TM gives Ni3Pb4PdPt4 (I4mm, #107) (-1.5% biaxial strain in the (100) plane) an average DOS within approximately ±0.4 eV of the Fermi level of 0.751 states/eV per atom.

DFT (PBEsol) gives Co2PbSn3 (Pn-3m, #224) a wavenumber of the lowest-lying optical phonon at the Brillouin zone centre (negative if imaginary) of 55.64 cm⁻¹.

PET-MAD-S 1.6 (machine-learned potential) gives AsCs3S4 (I-43m, #217) (remark: doubtful: the cell is unstable against strain in DFT) an elastic stiffness c11 of 35.68 GPa, an elastic stiffness c12 of 5.42 GPa and an elastic stiffness c44 of -6.42 GPa.

hybrid DFT (HSE06) predicts that Co8Fe2Nb (C2/m, #12) (+1.8% shear strain between [010] and [100]) has a theoretical band gap E_g of 0.00 eV.